Calculated properties

Within WC, neutral As on the Se site (site 3 of 3) in Ni4As3Se5 (No. 146) (24-atom cell) is found to have a density of states within about 0.4 eV of the Fermi level of 0.503 states/eV per atom.
Neutral Pt on the Si site (next to 7 Pd and 2 Pt) in Pd5PtSi3 (No. 38) (36-atom cell) was studied in DFT-PBEsol, where its density of states within about 0.4 eV of the Fermi level equals 0.369 states/eV per atom.
Within DFT-PBEsol, NbZrC2 (No. 166) is found to have a density of states within about 0.4 eV of the Fermi level of 0.298 states/eV per atom.
B replacing C in tantalum carbide (No. 139) (under -2% of biaxial strain in the (001) plane, 1 in 16) was studied in DFT-PBE (remark: doubtful: the k-mesh, or the interpolation on it, may be too coarse), where its density of states within about 0.4 eV of the Fermi level equals 0.314 states/eV per atom.
Al2Y3 (No. 136) was studied in DFT-r2SCAN, where its density of states within about 0.4 eV of the Fermi level equals 1.037 states/eV per atom.
A neutral Mo monovacancy in MoTaS2Se2 (No. 187) (24-atom cell) was studied in DFT (LDA), where its density of states within about 0.4 eV of the Fermi level equals 0.667 states/eV per atom.
InZr2N3 (No. 71) was studied in DFT-PBE, where its density of states within about 0.4 eV of the Fermi level equals 0.332 states/eV per atom, its Drude plasma energy (mean over directions) equals 4.702 eV, its resistivity times mean free path, ρλ (mean over directions) equals 14.36 10⁻¹⁶ Ω m² and its energy of mixing from ZrN and InN in the Fm-3m structure equals 169.1 meV/atom.
Within DFT (LDA), a neutral Nb monovacancy in NbHfN2 (No. 164) (32-atom cell) is found to have a density of states within about 0.4 eV of the Fermi level of 0.290 states/eV per atom.
Within RPBE, a neutral Al monovacancy (next to 11 Al, 2 Cu and 2 Pt) in Al8Cu3Pt (No. 21) (36-atom cell) is found to have a density of states within about 0.4 eV of the Fermi level of 0.376 states/eV per atom.
Within DFT (LDA), Al10MoTi (No. 149) (remark: doubtful) is found to have a density of states within about 0.4 eV of the Fermi level of 0.482 states/eV per atom.
NiAl (No. 12) was studied in WC, where its density of states within about 0.4 eV of the Fermi level equals 0.433 states/eV per atom.
LaCu2Ge2 (I4/mmm) was studied in DFT-PBE, where its density of states within about 0.4 eV of the Fermi level equals 0.282 states/eV per atom.
Within DFT-PBEsol, a 2D slab of GeSSe is found to have a density of states within about 0.4 eV of the Fermi level of 0.194 states/eV per atom.
Within r2SCAN+rVV10, Ni substituting for Rh in CaRh2 (Fd-3m) (1 in 16) is found to have a density of states within about 0.4 eV of the Fermi level of 0.867 states/eV per atom.
Within revPBE+D3(BJ), a neutral F interstitial in ZnGePAs (R3m) (28-atom cell) is found to have a density of states within about 0.4 eV of the Fermi level of 0.133 states/eV per atom.
AgSe (F-43m) was studied in DFT-r2SCAN, where its density of states within about 0.4 eV of the Fermi level equals 0.815 states/eV per atom.
Within optB88-vdW, a neutral Ge-on-Sn antisite in SnSi2Ge3 (P3m1) (24-atom cell) is found to have a density of states within about 0.4 eV of the Fermi level of 0.074 states/eV per atom.
Within DFT-PBEsol, Pd4Zr3Si2 (No. 189) is found to have a density of states within about 0.4 eV of the Fermi level of 0.580 states/eV per atom.
Within DFT-PBEsol, Ta5Zr2C7 (No. 12) is found to have a density of states within about 0.4 eV of the Fermi level of 0.286 states/eV per atom.
Within DFT-PBEsol, Pd replacing Ir in IrNbTa2 (No. 225) (12.5% Pd) is found to have a density of states within about 0.4 eV of the Fermi level of 0.589 states/eV per atom.
A neutral O monovacancy in vanadium dioxide(R) (24-atom cell) was studied in LAK, where its density of states within about 0.4 eV of the Fermi level equals 0.344 states/eV per atom, its spin polarisation near the Fermi level equals 98.00 % and its largest spin moment on one atom equals 1.434 μB.
Hf2Ta2WC5 (Imm2) was studied in WC, where its density of states within about 0.4 eV of the Fermi level equals 0.297 states/eV per atom.
Within vdW-DF, Ag substituting for Fe in CdI2-type FeBr2 (P-3m1) (25% Ag) is found to have a density of states within about 0.4 eV of the Fermi level of 0.783 states/eV per atom, a spin polarisation near the Fermi level of -78.23 %, a net spin moment of the cell of 13 μB and a largest spin moment on one atom of 3.600 μB.
A neutral H monovacancy in Cu2ThH2 (No. 191) (30-atom cell) was studied in DFT (LDA), where its density of states within about 0.4 eV of the Fermi level equals 0.489 states/eV per atom.